[DFT-LDA] Se2SiO6 [P21/c]: length of lattice vector a = 4.895 Å, b-axis length = 6.469 Å, unit cell dimension c = 8.474 Å, density = 4.223 g cm⁻³, average nearest-neighbour interatomic distance = 1.726 Å, lattice angle β of the conventional cell = 124.2 deg